First-principles data

When Bi1 O4 Sc1 in Cmmm, orthorhombic ((010) in-plane biaxial strain of +1%) is calculated with evGW0@r²SCAN, the onset of strong absorption (10 per μm) is 3.188 eV, the reflectance at 589 nm is 15.90 %, the refractive index at 589 nm is 2.326, the extinction coefficient at 589 nm is 0.003, the refractive index at 193 nm is 2.138 and the extinction coefficient at 193 nm is 0.537.
We ran DFT-PBEsol on Ba4 Bi3 Li1 O12 in Im-3m, cubic and found that its onset of strong absorption (10 per μm) is 2.313 eV, its reflectance at 589 nm is 19.22 %, its refractive index at 589 nm is 2.496, its extinction coefficient at 589 nm is 0.372, its refractive index at 193 nm is 2.310 and its extinction coefficient at 193 nm is 1.097.
When CdZnTe2 in P-4m2 (+2% uniaxial strain along [110]) is calculated with HSEsol, the onset of strong absorption (10 per μm) is 2.771 eV, the reflectance at 589 nm is 25.63 %, the refractive index at 589 nm is 3.042, the extinction coefficient at 589 nm is 0.161, the refractive index at 193 nm is 1.931 and the extinction coefficient at 193 nm is 2.340.
We ran DD-r²SCANH on Hf1 Lu2 Mg1 O6 in R3, rhombohedral and found that its onset of strong absorption (10 per μm) is 7.874 eV, its reflectance at 589 nm is 9.928 %, its refractive index at 589 nm is 1.920, its extinction coefficient at 589 nm is 0.000, its refractive index at 193 nm is 2.213 and its extinction coefficient at 193 nm is 0.000.
We ran DFT-HSE06 on O6 Pb1 Sn2 Sr1 in I-42m, tetragonal and found that its onset of strong absorption (10 per μm) is 4.835 eV, its reflectance at 589 nm is 12.31 %, its refractive index at 589 nm is 2.081, its extinction coefficient at 589 nm is 0.000, its refractive index at 193 nm is 2.449 and its extinction coefficient at 193 nm is 0.903.
We ran DFT-r2SCAN on As1 O16 P2 Sb1 Sc4 in Immm, orthorhombic and found that its onset of strong absorption (10 per μm) is 5.072 eV, its reflectance at 589 nm is 12.68 %, its refractive index at 589 nm is 2.106, its extinction coefficient at 589 nm is 0.004, its refractive index at 193 nm is 2.351 and its extinction coefficient at 193 nm is 0.880.
When Ag1 I1 Mg2 O6 in R3, rhombohedral is calculated with HSE03, the onset of strong absorption (10 per μm) is 5.057 eV, the reflectance at 589 nm is 10.67 %, the refractive index at 589 nm is 1.970, the extinction coefficient at 589 nm is 0.014, the refractive index at 193 nm is 2.123 and the extinction coefficient at 193 nm is 0.443.
We ran HSEsol on beta-SnS in Cmcm, orthorhombic (uniaxial [010] strain of -0.8%) and found that its onset of strong absorption (10 per μm) is 1.532 eV, its reflectance at 589 nm is 48.02 %, its refractive index at 589 nm is 5.053, its extinction coefficient at 589 nm is 1.498, its refractive index at 193 nm is 1.365 and its extinction coefficient at 193 nm is 2.192. Experimentally, unstrained SnS (orthorhombic) has a refractive index of 3.6 (single crystal, infrared, extrapolated to zero wavelength, excluding lattice and free-carrier parts, infrared reflection).
We ran DFT-HSE06 on Ga2 Se1 Si1 in I-42d, tetragonal and found that its onset of strong absorption (10 per μm) is 2.534 eV, its reflectance at 589 nm is 33.45 %, its refractive index at 589 nm is 3.736, its extinction coefficient at 589 nm is 0.157, its refractive index at 193 nm is 1.789 and its extinction coefficient at 193 nm is 2.678.
We ran DFT-r2SCAN on Ag1 Cs2 F6 Sb1 in Fm-3m, cubic and found that its onset of strong absorption (10 per μm) is 3.409 eV, its reflectance at 589 nm is 8.620 %, its refractive index at 589 nm is 1.831, its extinction coefficient at 589 nm is 0.000, its refractive index at 193 nm is 1.510 and its extinction coefficient at 193 nm is 0.140.
We ran DFT-PBEsol on Cd2 O4 Sn1 in Fddd, orthorhombic and found that its onset of strong absorption (10 per μm) is 2.175 eV, its reflectance at 589 nm is 17.51 %, its refractive index at 589 nm is 2.336, its extinction coefficient at 589 nm is 0.447, its refractive index at 193 nm is 2.093 and its extinction coefficient at 193 nm is 1.032.
When As1 B2 In1 N1 P1 in Pm, monoclinic is calculated with DFT-PBEsol, the onset of strong absorption (10 per μm) is 2.333 eV, the reflectance at 589 nm is 32.67 %, the refractive index at 589 nm is 3.634, the extinction coefficient at 589 nm is 0.342, the refractive index at 193 nm is 2.165 and the extinction coefficient at 193 nm is 2.615.
We ran DFT-PBEsol on BeCaO2 in I-42d and found that its onset of strong absorption (10 per μm) is 5.647 eV, its reflectance at 589 nm is 10.91 %, its refractive index at 589 nm is 1.986, its extinction coefficient at 589 nm is 0.000, its refractive index at 193 nm is 2.563 and its extinction coefficient at 193 nm is 0.706.
We ran DFT-HSE06 on Al4 C1 O4 in Cmc21, orthorhombic (strained +4.5% in shear between [010] and [100]) and found that its onset of strong absorption (10 per μm) is 6.314 eV, its reflectance at 589 nm is 7.246 %, its refractive index at 589 nm is 1.737, its extinction coefficient at 589 nm is 0.000, its refractive index at 193 nm is 2.108 and its extinction coefficient at 193 nm is 0.166. Measurements on unstrained Al4 C1 O4 (orthorhombic) find a refractive index of 1.985 (at 589 nm, least principal value).
When Ca1 F1 H1 in Pmmn, orthorhombic is calculated with DFT-PBEsol, the onset of strong absorption (10 per μm) is 4.104 eV, the reflectance at 589 nm is 8.799 %, the refractive index at 589 nm is 1.843, the extinction coefficient at 589 nm is 0.000, the refractive index at 193 nm is 1.467 and the extinction coefficient at 193 nm is 0.787.
When N in C2221, orthorhombic (at p = 1.5 GPa) is calculated with r²SCAN+D4, the onset of strong absorption (10 per μm) is 8.351 eV, the reflectance at 589 nm is 3.474 %, the refractive index at 589 nm is 1.458, the extinction coefficient at 589 nm is 0.000, the refractive index at 193 nm is 1.610 and the extinction coefficient at 193 nm is 0.000. In experiments on N2 (solid) at ambient pressure, the refractive index is 1.22 (4 K).